DFT results

r2SCAN (our DFT code, on a learned potential's structure) gives the Σ5(210) tilt GB of Ir a specific resistance of 0.4481 fΩ m². CCSD(T) at the basis limit predicts that the compound F3Si–OCH3 has a Si-O bond energy of 5.572 eV, a reaction energy with an F atom of -1.609 eV and a reaction energy with a CF radical of -3.249 eV. PET-MAD (a learned potential, unrelaxed) gives Sb in a void of the film (site 3, with 2 Ti, 3 Ge and 4 Si as neighbours) at a contact of amorphous Ti0.50(Si,Ge)0.50 on Si0.5Ge0.5, sample 4 a segregation energy from the bulk of 8.13 eV. a tunnelling model on HSE06 + SOC gives a-Ti0.50Si0.50/Si contact sample #8 with Si-site B in the film (site #7, neighbors 6 × Ti, 2 × Si) a log10 of the contact resistivity in Ω cm² of -8.34. ωB97M-V (PySCF, def2-TZVPD) gives H3Si–F bond insertion by AlF a binding energy of the complex of 14.31 kJ/mol and a reaction energy of -98.60 kJ/mol. r2SCAN (VASP, four layers) gives oxygen adsorbed on Al(111) a O adsorption energy at 1/4 ML of -4.61 eV, a O adsorption energy from 1/4 to 1/2 ML of -4.95 eV, a O adsorption energy from 1/2 to 1 ML of -5.33 eV and a change in work function at 1/4 ML of -0.13 eV. OrbMol (a learned potential, on PBE0 structures) gives the SiF(OH) insertion step at the H3Si–NH2 bond a binding energy of the complex of 31.23 kJ/mol, an insertion barrier of 38.76 kJ/mol and a reaction energy of -135.30 kJ/mol. LDA (SIESTA, unrelaxed, basis: double-ζ polarised, mesh ang: 28, reach ang: 12, transmission mesh ang: 130) predicts that a (10-12) grain boundary in Ru with C at interstitial site 1 and a vacancy at the expanded site, in a 2-fold supercell has a specific resistance of 0.6301 fΩ m². HSE06 (our DFT code) predicts that oxygen on Cu(111) at +6% strain has a O adsorption energy at 1/4 ML of -1.27 eV, a O adsorption energy from 1/4 to 1/2 ML of -0.32 eV, a O adsorption energy from 1/2 to 1 ML of 1.25 eV and a change in work function at 1/4 ML of 0.93 eV. r2SCAN (VASP, relaxed) predicts that substitutional Ga on Si site 1 (1 Ti, 2 Ge and 2 Si neighbors) in plane 1 of the amorphous Ti0.50(Si,Ge)0.50/Si0.5Ge0.5 interface (sample 9) has a segregation energy from the bulk of -0.842 eV, a shift of the electron barrier of 0.0989 eV and a volume added by the dopant of -1.13 Å³. CCSD(T) at the basis limit predicts that the insertion of CFI into H3Si-OH has a binding energy of the complex of 8.00 kJ/mol, an insertion barrier of 16.68 kJ/mol and a reaction energy of -160.10 kJ/mol. r2SCAN gives Al for Si in the film (site 5, with 7 Ti and 1 Si as neighbours) at a contact of amorphous Ti0.50Si0.50 on Si, sample 9 a volume added by the dopant of 2.45 Å³, an energy left once the dopant is taken out of 0.00022 eV and a volume change left once the dopant is taken out, in size of 0.023 Å³. r2SCAN gives B in a void of the film (site 1, with no as neighbours) at a contact of amorphous Ti0.50(Si,Ge)0.50 on Si0.5Ge0.5, wide sample 8 a volume added by the dopant of 6.76 Å³, an energy left once the dopant is taken out of 0.00098 eV and a volume change left once the dopant is taken out, in size of 0.090 Å³. the mean of r2SCAN and BEEF-vdW gives O/Tc/Re/Tc(0001) at +1% strain a O adsorption energy at 1/4 ML of -3.65 eV, a O adsorption energy from 1/4 to 1/2 ML of -3.42 eV, a O adsorption energy from 1/2 to 1 ML of -2.86 eV, a change in work function at 1/4 ML of 0.32 eV, a upright O vibration at 1/4 ML of 502 cm⁻¹ and an energy of swapping the top two layers under oxygen of 0.21 eV/atom. r2SCAN gives Mo Σ3(112) GB + V_Mo (tight site, 2× cell) a segregation energy per defect of -0.535 eV, a boundary energy of 2.32 J/m², an excess volume of 0.496 Å and a specific resistance of 0.8296 fΩ m². r2SCAN (VASP, unrelaxed) gives wide sample 8 of the Si/amorphous Ti0.50Si0.50 junction with Si replaced by S at site 1 of the film (coordination shell of 4 Ti and 3 Si) a segregation energy from the bulk of -1.41 eV and a shift of the electron barrier of -0.0759 eV. PET-OMATPES (a learned potential) gives the C-segregated Σ5(210) GB of Co (4-fold cell, interstitial position 1) a segregation energy per defect of -0.807 eV, a boundary energy of 1.26 J/m² and an excess volume of 0.306 Å. a tunnelling model on HSE06 + SOC gives a-Ni0.50Si0.50/Si contact sample #3 with Si-site C in the film (site #2, neighbors 3 × Ni, 2 × Si) a log10 of the contact resistivity in Ω cm² of -8.56. a tunnelling model on HSE06 + SOC predicts that the Sn-doped a-Ni0.50(Si,Ge)0.50/Si0.5Ge0.5 contact stack (sample 2, dopant substituted for Ge at site 1 of the amorphous film, local environment of 4 Ni and 2 Si) has a log10 of the contact resistivity in Ω cm² of -8.61. r2SCAN (VASP, relaxed) gives As for Ge in the film (site 5, with 5 Ti, 1 Ge and 1 Si as neighbours) at a contact of amorphous Ti0.33(Si,Ge)0.67 on Si0.5Ge0.5, sample 2 a segregation energy from the bulk of -1.14 eV, a shift of the electron barrier of -0.0202 eV and a volume added by the dopant of 0.935 Å³. BEEF-vdW (Quantum ESPRESSO) predicts that O* on the Au(111)-supported Ru monolayer has a O adsorption energy at 1/4 ML of -4.01 eV, a O adsorption energy from 1/4 to 1/2 ML of -3.24 eV, a O adsorption energy from 1/2 to 1 ML of -2.38 eV, a change in work function at 1/4 ML of -0.03 eV and a upright O vibration at 1/4 ML of 359 cm⁻¹. BEEF-vdW (VASP) gives O2 on W(110) at an oxygen coverage of 3/4 ML a O2 dissociation barrier of 0.00 eV, a O2 dissociative adsorption energy of -6.84 eV and a work function before O2 arrives of 6.20 eV. PET-MAD (a learned potential) gives a Σ3(111) grain boundary in Ir with N in hole 1, in a 2-fold cell a segregation energy per defect of -0.276 eV and an excess volume of 0.785 Å. a tunnelling model on r2SCAN (VASP, relaxed) predicts that the As dopant occupying Si site 4 in plane 2 of an amorphous Ti0.50Si0.50 contact to Si (3 Ti and 3 Si nearest neighbors, sample 17) has a log10 of the contact resistivity in Ω cm² of -9.30.